Calculated properties

tetragonal CuAl₃As₂Se₂ (space group P4̄m2, no. 115); PBEsol (remark: doubtful); ε_s 11.0
tetragonal Cs₂SrF₄ (space group I4/mmm, no. 139), under 2 GPa pressure; PBEsol (remark: without LO-TO splitting); highest Γ-point phonon frequency 404 cm^-1